Computed values

Crystal	Space group	Functional	Real part of the dielectric function at 633 nm	ε_2 at 633 nm
Ag₂Ru₂O₇	Fd3̄m	r²SCAN	-1.0	13
V₃W	Fm3̄m	r²SCAN	1.6	24
NiBiSb	Pmn21	r²SCAN	-5.9	31
Sr₃Mg₃Ag₈	Immm	r²SCAN	-16	9.4
ScMgZr₂C	P4/mmm	r²SCAN	7.2	15
Ca₂NiIn₃	Pmm2	r²SCAN	-7.2	20
Y₂Pd₄Al₃	Cmce	r²SCAN	-5.9	15
MgNiCu	Imma	r²SCAN	-12	18